[r2SCAN meta-GGA] GaIn₂Ni₃Fe₃Nb₃ (Imm2): average bond length from In to its 8 closest atoms = 2.683 Å
[DFT (PBEsol)] In₂ZnCu₃Hf₃Mg₃ (Imm2): average bond length from In to its 8 closest atoms = 2.878 Å
[r2SCAN meta-GGA] Nb3Ru6InGa2 (Immm): average bond length from In to its 8 closest atoms = 2.734 Å